Calculated properties

* Zr3PtRhPdAlIn2 (space group Pm, monoclinic): r²SCAN enthalpy of formation -0.88 eV per atom
* TaW2SnS8 (space group Cm, monoclinic): mBEEF (remark: doubtful: it includes the strain energy of another functional's geometry) enthalpy of formation -0.58 eV per atom
* Co3Cu (space group P3m1, trigonal): r²SCAN (remark: doubtful: it includes the strain energy of another functional's geometry) enthalpy of formation 0.04 eV per atom
* PtAg3 (space group I4/mmm, tetragonal): vdW-DF3-opt1 (remark: doubtful: it includes the strain energy of another functional's geometry) enthalpy of formation 0.01 eV per atom